Simulation summary

When fluorine in an interstitial position complexed with a boron-on-silicon substitution in 4H-SiC (space group P6_3mc) (4H polytype, charge -1, spin 1/2, on the quasi-cubic site of Si, about C1 symmetry, nucleus: Si with 4 C at 1.80 to 1.91 Å, 1.8 Å from the atom with the most spin) is calculated with PBEsol on HSE06 geometries (remark: this charge is never the stable one), the net spin on the atom (in its Voronoi cell) is 0.050 electrons. We ran DD-PBE0 on HSE06 geometries on W on Hf's site next to a vacancy of O in monoclinic HfO2 (space group P21/c) (charge +2, spin 1, on the O site with 3 Hf at a mean 2.08 Å, about C1 symmetry, nucleus: Hf with 7 O at 2.04 to 2.35 Å, 3.48 Å from the atom with the most spin) and found that its net spin on the atom (in its Voronoi cell) is 0.005 electrons. When Au on Si's site next to Ge on Si's site in diamond cubic Si (space group Fd-3m) (charge 0, spin 3/2, about C3v symmetry, nucleus: Si with 4 Si at 2.34 to 2.36 Å, 3.87 Å from the atom with the most spin, mean of 6 alike) is calculated with DD-PBE0 on HSE06 geometries (remark: the ground state is unsure), the net spin on the atom (in its Voronoi cell) is 0.040 electrons.